Computed values

formula  space group  system  observed  method  remark  result
CdSnO2  Pmm2  -  -  LDA  doubtful: it includes the strain energy of another functional's geometry  formation enthalpy -1.06 eV per atom
Rh  Fm3̄m  -  shear modulus 153 GPa, Young's modulus 378 GPa (fcc, 293 K, dynamic), C11 413 GPa (fcc, 300 K), C12 194 GPa (single crystal)  PBEsol  -  average DOS within approximately ±0.2 eV of the Fermi level 1.254 states/eV per atom; avg. Fermi velocity vF 6.267 10⁵ m/s; G_Hill 175.3 GPa; polycrystalline Young's modulus (Hill) 439.8 GPa; single-crystal elastic constant C11 474.0 GPa; single-crystal elastic constant C12 210.9 GPa
Hf2WC3  I4/mmm  -  -  PET-OMat-S (machine-learned potential)  -  average volume per atom 11.7 Å3/atom
HgMoO₆Sr₂  Fm3̄m  at 7.5 gigapascals  -  PBE  -  average volume per atom 14.1 Å3/atom